Simulation summary

When the (001) surface of SnGe2 (I41/amd) (4.5 Å film, hydrogen-capped) is calculated with DFT (r2SCAN), the distance between the film's outermost nuclei other than H is 3.011 Å and the shortest distance between two atoms other than H is 2.595 Å. When a sheet of AsSeCl is calculated with DFT-PBEsol, the calculated widest gap near the Fermi level is 1.447 eV and the calculated gap between filled and empty levels is 1.447 eV. When the (100) surface of BaAg2SiSe2Te2 (C2) (11.0 Å film) is calculated with TASK (remark: doubtful: the cells may differ in a second way, such as a distortion that only some of them made, so their differences needn't come from the stated change), the calculated smallest direct gap is 2.241 eV. We ran DFT (LDA) on neutral V_Te (next to 1 Hg, 1 Pb and 2 Zn) in orthorhombic HgPbTe4Zn2 (Pmm2) (32-atom cell, from the pure elements) (remark: doubtful: it includes the strain energy of another functional's geometry) and found that its defect formation energy is 1.64 eV.